Computed values

[HSE06] Al4N3P in I-42m: theoretical minimum direct energy gap = 2.261 eV
[LDA] Cd2GaPN4 in Pmn21, on the lattice of Cd2InPN4: theoretical minimum direct energy gap = 0.435 eV
[HISS] YAl3O6 in R3, +2.25% uniaxial strain along [0001]: theoretical minimum direct energy gap = 8.295 eV, strain energy E_s = 4.460 meV/atom, uniaxial stress (+ tensile, − compressive) = 6.775 GPa
[HSE06] MgCdTeS in Pm: theoretical minimum direct energy gap = 1.901 eV
[HSE06] dilithium oxide (Li2O) in Fm-3m, -4.5% biaxial strain in the (110) plane: theoretical minimum direct energy gap = 7.565 eV
[OFR2] CdZn4S2Te3 in R3m, +0.8% biaxial strain in the (10-10) plane: theoretical minimum direct energy gap = 0.487 eV
[optB88-vdW] TeSe2 in C2: theoretical minimum direct energy gap = 0.371 eV
[HSE06] AlB2P2As in I-4m2: theoretical minimum direct energy gap = 1.485 eV
[PBEsol] calcium monotelluride (CaTe) in P6_3/mmc, +1.5% uniaxial strain along [1-100]: theoretical minimum direct energy gap = 1.768 eV
[AM05] Rb2ZrI6 in Fm-3m: theoretical minimum direct energy gap = 1.777 eV
[HSE06] Cs2SrMg2S4 in C2/m, +0.8% biaxial strain in the (001) plane: theoretical minimum direct energy gap = 3.720 eV, strain energy E_s = 0.742 meV/atom, direction-averaged in-plane stress σ_ip (positive for tension) = 0.489 GPa
[HSE06] In2AlN3 in P3m1, -1% biaxial strain in the (0001) plane: theoretical minimum direct energy gap = 1.356 eV
[GW (G₀W₀@HSE06)] silicon(IV) selenide (SiSe2) in Ibam, at 2 GPa: theoretical minimum direct energy gap = 3.578 eV
[rev-vdW-DF2] BaCa2P2 in P-3m1, +3% uniaxial strain along [11-20], other dimensions held: theoretical minimum direct energy gap = 1.505 eV
[LDA] BiAlS3 in P2_1/m: theoretical minimum direct energy gap = 1.268 eV
[GW (G₀W₀@r2SCAN)] Ag2GeTe2O in Cmc2_1: theoretical minimum direct energy gap = 0.772 eV